2H-WSSe
functional: GLLB-SC
hole effective mass (harmonic mean over directions): 0.729 m0

triclinic In₂AlGa₃N₆ [P1, no. 1]
functional: PBEsol
hole effective mass (harmonic mean over directions): 0.401 m0
Hill shear modulus: 87.57 GPa
E_VRH: 224.6 GPa
highest zone-center phonon frequency of the computed cell: 678.5 cm⁻¹
ΔE_mix vs. Cmc21 InAl₂N₃ and Cmc21 InGa₂N₃: 1.483 meV per atom
Poisson's ratio νH in the Hill approximation: 0.282

monoclinic ordered GaP₀.₈As₀.₂ [Cm, no. 8]
functional: WC
hole effective mass (harmonic mean over directions): 0.163 m0

orthorhombic Sn₂SiGeO₈ [Pmmm, no. 47]
functional: PBEsol
hole effective mass (harmonic mean over directions): 1.684 m0
Hill shear modulus: 105.3 GPa
E_VRH: 271.7 GPa
highest zone-center phonon frequency of the computed cell: 859.6 cm⁻¹
Poisson's ratio νH in the Hill approximation: 0.290
polycrystalline longitudinal elastic wave velocity vl: 7.623 km s⁻¹

monoclinic NaLiTaNbO₆ [C2, no. 5]
functional: PBEsol
hole effective mass (harmonic mean over directions): 1.874 m0

monoclinic AgP₂SbSe₆ [C2, no. 5], 2D sheet, 1-layer-thick film
functional: r2SCAN+rVV10
hole effective mass (harmonic mean over directions): 0.989 m0

orthorhombic In₂GaSb₃ [Imm2, no. 44]
functional: LAK
remark: doubtful: the gap is so narrow that the bands may be inverted
hole effective mass (harmonic mean over directions): 0.055 m0

triclinic Mg₄Si₃GeN₈ [P1, no. 1]
functional: LDA
hole effective mass (harmonic mean over directions): 1.536 m0
ΔE_mix vs. Pna21 MgGeN₂ and Pna21 MgSiN₂: 3.250 meV per atom

BiSbSeTe2 [R3m], sheet, 1 layer
functional: PBE+D3(BJ)
hole effective mass (harmonic mean over directions): 0.521 m0

ZrSn₂SeS₅, 2D sheet
functional: rSCAN
hole effective mass (harmonic mean over directions): 0.489 m0

4H-cadmium iodide [P6₃mc, no. 186]
functional: PBE+D3(BJ)
hole effective mass (harmonic mean over directions): 0.720 m0

KLaZr2O6 [I-42m]
functional: MS2
hole effective mass (harmonic mean over directions): 1.347 m0

tetragonal LaYO₂H₂ [P4/nmm, no. 129]
functional: vdW-DF-cx
remark: doubtful
hole effective mass (harmonic mean over directions): 0.817 m0

brucite (MgH₂O₂)
functional: r2SCAN+D3(BJ)
hole effective mass (harmonic mean over directions): 1.327 m0

tetragonal KLiBi₂Al₂Ta₂O₁₂ [I4mm, no. 107]
functional: PBEsol
remark: doubtful
hole effective mass (harmonic mean over directions): 1.471 m0

MgZn4SSe4 [R3m]
functional: PBEsol
hole effective mass (harmonic mean over directions): 0.299 m0